| Compound | Symmetry | System | Theory | Remark | Electron effective mass [mₑ] |
|---|---|---|---|---|---|
| YGaAlN₃ | P1 | - | revPBE | - | 0.65 |
| CsAgO | I4/mmm | on the lattice of RbAgO | DFT (r2SCAN) | - | 0.38 |
| KBe2BO3F2 | R32 | - | r²SCAN+D3(BJ) | - | 0.58 |
| ellisite (Tl3AsS3) | R3m | - | DFT (PBEsol) | - | 0.31 |
| AgAuO | Cmme | - | DFT (PBE) | - | 0.43 |
| ordered GaP₀.₄As₀.₆ | I-4m2 | -1.6% biaxial strain in the (001) plane | DFT (PBE) | - | 0.04 |
| Ca5As3H | P63/mcm | +2% biaxial strain in the (0001) plane | DFT (PBE) | doubtful | 0.41 |
| MgZrTa₂O₈ | Cm | +2% biaxial strain in the (001) plane | DFT (PBE) | - | 1.53 |
| Ca2OF2 | Cmmm | - | DFT (PBEsol) | - | 0.61 |
| ordered W₀.₂₅Mo₀.₇₅SSe | P3m1 | - | GFN1-xTB (tight binding) | doubtful: it relaxed to a cell whose proportions differ from the given one's by over 8% | 0.86 |
| SnSiO4 | C2 | +3% uniaxial strain along [001] | DFT (PBEsol) | - | 0.65 |
| tetragonal hafnium dioxide | - | - | GLLB-SC | - | 0.97 |